{"compound": "ordered WS1.5Te0.5", "space_group": "Cm", "system": "2D form, 1L nanosheet", "method": "DFT (LDA)", "remark": "doubtful", "E_vac − E_VBM [eV]": 5.99}
{"compound": "Ba2HgSbBi(100) surface", "space_group": "Cmc21", "system": "4.9-Å-thick slab", "method": "HISS", "E_vac − E_VBM [eV]": 3.01}
{"compound": "HfSiC2(010) surface", "space_group": "Pmc21", "system": "12.4-Å-thick slab", "method": "revTPSS", "E_vac − E_VBM [eV]": 3.58}
{"compound": "AlAgMg2Se4(100) surface", "space_group": "I-42m", "system": "11.9-Å-thick slab", "method": "DFT-r2SCAN", "E_vac − E_VBM [eV]": 6.13}
{"compound": "CsTeSe3(001) surface", "space_group": "P21/c", "system": "6.5-Å-thick slab", "method": "DFT-PBEsol", "E_vac − E_VBM [eV]": 3.55}
{"compound": "GaHgSbTe(11-20) surface", "space_group": "R3m", "system": "8.9-Å-thick slab", "method": "N12-SX", "E_vac − E_VBM [eV]": 4.98}
{"compound": "ordered GaSe0.5S0.5", "space_group": "Pm", "system": "2D form, 2L", "method": "PBEsol+D3(BJ)", "E_vac − E_VBM [eV]": 5.67}
{"compound": "ZnHgSSe(11-20) surface", "space_group": "R3m", "system": "8.1-Å-thick slab", "method": "DFT-PBEsol", "E_vac − E_VBM [eV]": 5.67}
{"compound": "Hg3STe2(100) surface", "space_group": "Cmc21", "system": "20.0-Å-thick slab", "method": "DFT-HSE06", "E_vac − E_VBM [eV]": 5.44}
{"compound": "Pb2O3 (lead sesquioxide)", "space_group": "Pnma", "system": "(001) face, 8.8-Å-thick slab", "method": "mBEEF", "E_vac − E_VBM [eV]": 5.35}
{"compound": "Al2Th2C3(010) surface", "space_group": "Pnnm", "system": "5.8-Å-thick slab", "method": "DFT-r2SCAN", "E_vac − E_VBM [eV]": 3.24}
{"compound": "BiTeCl (bismuth telluride chloride)", "space_group": "P63mc", "system": "2D form, 2L", "method": "r²SCAN+D3(BJ)", "remark": "doubtful", "E_vac − E_VBM [eV]": 5.26}
{"compound": "CaTlTeI", "space_group": "R3m", "system": "sheet, 1 layer", "method": "DFT-HSE06", "remark": "doubtful", "E_vac − E_VBM [eV]": 6.49}
{"compound": "AlNaSe2(001) surface", "space_group": "C2/m", "system": "11.3-Å-thick slab", "method": "DFT-HSE06", "E_vac − E_VBM [eV]": 6.87}
{"compound": "Zn3Se2Te(10-10) surface", "space_group": "P63mc", "system": "10.6-Å-thick slab", "method": "BEEF-vdW", "E_vac − E_VBM [eV]": 5.39}
{"compound": "ordered InP0.5As0.5(100) surface", "space_group": "Pmn21", "system": "4.2-Å-thick slab", "method": "DFT (LDA)", "E_vac − E_VBM [eV]": 5.38}